Simulation summary

tetragonal TlLiSe2 (I-42d), Ga substituting for Tl (Ga(Tl)), 1 in 8 / sX-LDA / calculated max. energy gap near EF: 1.437 eV / calculated energy gap between occupied and unoccupied states: 1.437 eV